Simulation summary

amorphous SiO2 with 4.1×10¹⁴ OH/cm², (1-ethyl-1,4-cyclohexadiene)(ethylbenzene)ruthenium adsorbed on a full inhibitor layer of acetic acid (bound by AcOH + OH* → C2H3O2* + H2O; 3.4 per nm²), lateral cell area: 1.45 nm²
functional: HSE06-D3(BJ)//r2SCAN+rVV10
remark: not checked against measurements; one patch of a glass that a learned potential made; the slab has a lower form
molecular adsorption energy (negative if bound): -0.85 eV